## aqueous [Sn(C2H3O2)(OH)4(H2O)]⁻, octahedral, singlet, ligand bound by 1 carboxyl O; ligand, in any protonation state: acetate
B3LYP-D4/C-PCM with 12 explicit outer waters results
average distance from tin to the coordinated carboxyl oxygen: 2.155 Å
d$_{avg}$(Sn–OH): 2.053 Å
mean Sn–O(aqua) distance: 2.224 Å
no. of H-bonds donated to outer H₂O: 5
n$_{HB}$ accepted from outer-shell waters: 8